Simulation summary

formula & space group & system & method & computed min. direct gap [eV] & experiment \\
\hline
Al$_{6}$PAs$_{4}$Sb & No. 156 & in the Ga$_{6}$PAs$_{4}$Sb lattice & hybrid DFT (HSE06) & 1.297 & - \\
SnSi3O8 & P2/m & - & HISS & 6.374 & - \\
rhombohedral WS$_{2}$ & - & uniaxially strained by -0.5% along [11$\bar{2}$0] & rev-vdW-DF2 & 1.909 & unstrained WS2 (3R, R3m): smallest direct gap = 2.06 eV (77 K, A exciton transition energy, exciton binding not added) \\
BeAl2SiAs4 & I-42m & - & DFT (r2SCAN) & 1.509 & - \\
InBPSb & R3m & -0.5% uniaxial strain along [0001] & B1WC & 1.405 & - \\
WMo$_{3}$SSe$_{7}$ & No. 156 & at 1.5 GPa & HSE06+D3(BJ) & 1.470 & - \\
AlIn3P3Sb & Pm & -2.4% uniaxial strain along [100] & DFT (r2SCAN) & 0.730 & - \\
Fr$_{2}$TlScCl$_{6}$ & No. 225 & - & PBE0-1/3 & 6.230 & - \\